Calculated properties

Calculations on Hf diffusion along the Σ5 (210)[001] symmetric tilt grain boundary in fcc Ir with DFT (PBEsol) (remark: the same calculation in r2SCAN missed its lab check) yield an energy of the segregated solute minus that at its most stable site in bulk Ir of -0.89 eV.
Calculations on Al migration along the Ti-terminated Ir(111)/TiN(111) coincidence interface (16:13 coincidence cell, rotation angle 13.9°, TiN strained by 0.8% and 0.8%) with DFT (PBEsol) (remark: the same calculation in r2SCAN missed its lab check; an idealized interface; metastable, as the host can rebuild around the defect) yield an energy of the segregated solute minus that at its most stable site in bulk Ir of -0.06 eV.